DFT-LDA run on Hf4Co7Ge6 (#229) finished: electronic density of states near the Fermi level (within about 0.4 eV) = 0.474 states/eV per atom
r2SCAN+rVV10 run on HfZr6TiN8 (#10), +3% uniaxial strain along [010] finished: electronic density of states near the Fermi level (within about 0.4 eV) = 0.338 states/eV per atom
LAK run on TiRuIr2O8 (Pmmm) finished: electronic density of states near the Fermi level (within about 0.4 eV) = 0.451 states/eV per atom
r2SCAN meta-GGA run on CoNi3Sn8 (#123) finished: electronic density of states near the Fermi level (within about 0.4 eV) = 0.351 states/eV per atom
DFT (PBE) run on TiCo6Ge6 (#191), +2% biaxial strain in the (11-20) plane finished: electronic density of states near the Fermi level (within about 0.4 eV) = 0.843 states/eV per atom, strain energy = 11.93 meV per atom, ⟨σ_∥⟩ (tension positive) = 6.533 GPa
GFN1-xTB (tight binding) run on HfZr2TiSe8 (P2/m), -0.5% biaxial strain in the (100) plane finished: electronic density of states near the Fermi level (within about 0.4 eV) = 0.765 states/eV per atom
RPBE run on CsCl-type MnHg finished: electronic density of states near the Fermi level (within about 0.4 eV) = 0.595 states/eV per atom, maximum local spin moment = 3.814 μ_B; vs measured: ordered moment = 3.7 μB (powder, for Mn, neutron diffraction)
optB88-vdW run on NbW3S7Se (P3m1), +0.8% uniaxial strain along [11-20] finished: electronic density of states near the Fermi level (within about 0.4 eV) = 0.204 states/eV per atom